Within optB88-vdW, VRuSi [I4mm, No. 107] is found to have a calculated band gap of 0.00 eV.
Within GW (G0W0 from r2SCAN), Sc2InN3 [P-3m1] (-1.2% biaxial strain in the (0001) plane) is found to have a calculated band gap of 2.03 eV.
Within DFT (LDA), Sr2TlInCl6 [R3] is found to have a calculated band gap of 3.62 eV.
BaRhO$_6$I [P312, No. 149] was studied in DD-RSH-CAM, where its calculated band gap equals 4.93 eV.
Within DFT-r2SCAN, ZrRuCoAl [F$\bar{4}$3m, No. 216] (remark: doubtful: the gap is so narrow that the bands may be crossed or inverted) is found to have a calculated band gap of 0.02 eV.
Ti$_3$Si$_4$C$_7$ [R3m, No. 160] (biaxially strained by -2% in the (10$\bar{1}$0) plane) was studied in BEEF-vdW, where its calculated band gap equals 0.89 eV.
YHfB4 [Immm] was studied in MS2, where its calculated band gap equals 0.00 eV.
CsAg$_3$Se$_2$ [P$\bar{3}$m1, No. 164] was studied in DFT-HSE06, where its calculated band gap equals 2.83 eV.